DFT results

formula; space group; theory; result
La2Pd2PBiO2; P4mm; DFT-r2SCAN; "cell length a 4.234 Å; cell parameter along the c axis 8.833 Å; density ρ 7.996 g/cm³; average nearest-neighbour interatomic distance 2.431 Å; shortest center-to-vertex distance in the La coordination polyhedron 2.377 Å; longest La bond length in the first coordination shell 2.439 Å"
LuIrSi3; I4mm; DFT-PBEsol; "cell length a 4.110 Å; cell parameter along the c axis 9.727 Å; density ρ 9.122 g/cm³; average nearest-neighbour interatomic distance 2.459 Å"
Cu2PtMg; P4/mmm; DFT-r2SCAN; "cell length a 3.768 Å; cell parameter along the c axis 3.816 Å; density ρ 10.62 g/cm³; average nearest-neighbour interatomic distance 2.664 Å; avg. distance from Pt to its 12 NNs 2.676 Å"
SnHgCu2Se2Te2; C2; DFT-r2SCAN; "cell length a 13.32 Å; b lattice parameter 6.064 Å; cell parameter along the c axis 6.054 Å; density ρ 6.515 g/cm³; average nearest-neighbour interatomic distance 2.522 Å; conventional unit-cell parameter β 116.4 degrees"